DFT results

## the transition state for diffusion of H into the Rh(111) surface, 1.8 H atoms/nm², between its most stable site up to 2.15 Å deep and that 2.15 to 4.3 Å deep
rev-vdW-DF2 results
largest host-lattice atomic displacement u_max: 0.11 angstrom
host deformation energy: 0.29 eV

## Al/Sc-terminated Al₃Sc(111) with P in a subsurface interstitial position, 1.1 P atoms/nm², most stable site up to 2.15 Å deep
rev-vdW-DF2 results
remark: a host atom moved far off its site; metastable, as a structure with a displaced host atom lies over 1 eV lower
largest host-lattice atomic displacement u_max: 1.40 angstrom
host deformation energy: 2.13 eV